Computed values

At the MACE-MPA-0 (machine-learned potential) level, SrLaGa2 (P21/m) shows a ΔE_f of -0.51 eV atom⁻¹.

According to HSE06+D3(BJ), AuN2Se (P-1) has a ΔE_f of 0.04 eV atom⁻¹.